Simulation summary

Calculations on LaIrIn5 (P4/mmm) with r2SCAN meta-GGA yield a D(E) averaged from about 0.2 eV below to about 0.2 eV above E_F of 0.304 states/eV per atom.